With r2SCAN, intrinsic part, bands filled at 300 K, we obtain for OsSi2 (space group Cmce) a r2SCAN SHC of 4 ħ/e S/cm and a r²SCAN intrinsic SHC for a spin current polarized along its flow direction of 2 ħ/e S/cm.